Crystal  Space group  Theory  Remark  Bulk modulus K [GPa]
Hf1 S2 Te2 Zr1  Cm, no. 8  rVV10  -  31
S2 Te1 Y2  Immm, no. 71  r2SCAN  -  51
Co4 Cu1 Ni1  P3m1, no. 156  EAM (force field)  -  167
Cd2 Hg1 S3  Cmc21, no. 36  PBEsol  -  61
ZrTa2Al4  I4/mmm  EAM (force field)  -  119
N1 V8  P42/mnm, no. 136  PBEsol  -  218
Cd1 Cu1 In1 S4 Zn1  I-4, no. 82  PBEsol  -  73
Ag1 Rh2 Zn3  Cmmm, no. 65  PBEsol  -  170
Na2Ba6PN  P-3m1  PET-OMat-S (machine-learned potential)  -  9
H1 I2 Y1  R3m, no. 160  PET-OMat-S+D3(BJ) (machine-learned potential)  -  29
NiPt2AgCu4  Pmm2  SevenNet-l3i5 (machine-learned potential)  -  167
Ag1 Mg1 Zr1  P4/nmm, no. 129  EAM (force field)  doubtful: it relaxed to a cell whose proportions differ from the given one's by over 8%  68